Computed values

Q: What does rev-vdW-DF2 give for a sheet of As2SSe2 (R-3m) (2 layers)?
A: The calculated smallest direct gap is 0.684 eV.

Task: estimate the HSEsol result for orthorhombic calcium titanium trioxide (Pnma).
Answer: calculated smallest direct gap 3.765 eV
Measurements on it find a smallest direct gap of 3.5 eV (orthorhombic perovskite, Gamma-Gamma, approximate).

Q: What does BEEF-vdW give for the (11-20) facet of rhombohedral Mg3N2 (trimagnesium dinitride) (R-3c) (film thickness 8.1 Å)?
A: The calculated smallest direct gap is 0.400 eV.
As measured, bulk Mg3N2 (anti-bixbyite, Ia-3) has a band gap of 2.8 eV.

Q: What does HSE06+D3 give for orthorhombic BiSbTe3 (Pmn21)?
A: The calculated smallest direct gap is 1.057 eV.

Q: What does HSE06 give for the rhombohedral In3Ga2PSb4 (11-20) surface (R3m) (film thickness 8.8 Å)?
A: The calculated smallest direct gap is 1.323 eV.

Q: What does r2SCAN give for tetragonal barium dioxide?
A: The calculated smallest direct gap is 2.742 eV.

Q: What does HISS give for tetragonal InP (indium monophosphide) (P42/mnm)?
A: The calculated smallest direct gap is 1.883 eV.
In the lab, InP (F-43m) shows a band gap of 1.34 eV (298 K).

Task: estimate the PBEsol result for the tetragonal LiCdPSe4 (100) surface (I-4) (film thickness 6.2 Å).
Answer: calculated smallest direct gap 2.057 eV